Computed values

HSE06 predicts that a CuAg6(11-20) slab (No. 148) (film thickness 3.7 Å) has a calculated bandgap of 0.00 eV.
HSE06+D3(BJ) predicts that a sheet of VPt4S3Se7 (Cm) (2 layers) has a calculated bandgap of 0.30 eV.
HSE06 predicts that a (100)-oriented film of Y5P4S (slab thickness ca. 9 Å, Miller indices {310} referred to the underlying cubic lattice) has a calculated bandgap of 0.00 eV.
HSE06 predicts that an AlInPSb(11-20) slab (No. 156) (film thickness 8.5 Å) has a calculated bandgap of 1.69 eV.
LDA predicts that AgInSe2 (R-3m) has a calculated bandgap of 0.00 eV. In the lab, AgInSe2 (chalcopyrite, I-42d) shows a band gap of 1.2 eV (298 K).
HSE06 predicts that an Al3Rh(0001) slab (No. 194) (film thickness 3.9 Å) has a calculated bandgap of 0.00 eV.
r2SCAN gives the (100) surface of LaAuN (P4/nmm) (9.1 Å film) a calculated bandgap of 0.00 eV.
LDA gives a Zn4CuSc5(101) slab (No. 123) (film thickness 9.6 Å) a calculated bandgap of 0.00 eV.
r2SCAN predicts that Bi2O2S (Pnnm) has a calculated bandgap of 1.23 eV.
HSE06 gives Al2Zn3Pd2 (No. 12) a calculated bandgap of 0.00 eV.
GAM predicts that PtCo4Ir (No. 164) has a calculated bandgap of 0.00 eV.
PBEsol gives a Zn5Au(010) slab (No. 11) (film thickness 4.0 Å) a calculated bandgap of 0.00 eV.
HSE06 predicts that In2BiO5 (C2/c) (remark: doubtful: the cells may differ in a second way, such as a distortion that only some of them made, so their differences needn't come from the stated change) has a calculated bandgap of 0.00 eV.
PBEsol gives the (110) surface of Zr2PdGa (P4/mmm) (6.4 Å film) a calculated bandgap of 0.00 eV.
HSE06 gives the (100) surface of BaVNiP2 (I-4m2) (7.7 Å film) (remark: doubtful) a calculated bandgap of 0.43 eV.
HSE12s gives an Al5Ni2Ti(100) slab (No. 139) (film thickness 9.8 Å) a calculated bandgap of 0.00 eV.